First-principles data

Within r2SCAN+rVV10, a C atom (bonded to H and 2 C; one of 2 alike) of intact adsorbed (1,3-cyclohexadiene)(methylcyclopentadienyl)iridium on Ir(111), with a quarter layer of O in fcc hollows (2×2) (coverage 0.98 per nm²) (remark: partly dissociated, with a bond stretched by over 18%; a bond of the surface opens) is found to have a carbon–hydrogen bond length of 1.08 Å, a shortest C–C bond length of 1.36 Å, a d_max(C–C) of 1.46 Å and a vertical distance above the highest heavy atom of the adsorbate-free surface of 1.6 Å.